Computed values

compound, symmetry, case, theory, calculated band gap [eV]
monoclinic ordered Cs0.5K1.5SeS2, #8, -, HSE06 hybrid DFT, 2.08
IrCoAl2, -, "(110)-cut slab, thickness ~8 Å, Ag replacing the outermost Al atoms", DFT-LDA, 0.00